Pb6SeS5 (space group P-62m) by mBJ -> calculated band gap 0.7 eV
AuSnSbTe₃ (space group P2₁/m), (010) surface, thickness t = 8.6 Å by HISS -> calculated band gap 1.1 eV
Rh2AgSn2 (space group P4/mbm) by HSE -> calculated band gap 0.0 eV
In₃Se₂S₂ (space group C2/m), (010) surface, thickness t = 3.9 Å by HSE -> calculated band gap 0.0 eV